Computed values

We ran HSE06 on LaAlTeSe [Pm] and found that its calculated band gap is 0.72 eV.
We ran evGW0@PBEsol on AlBrF [P-1] and found that its calculated band gap is 5.26 eV.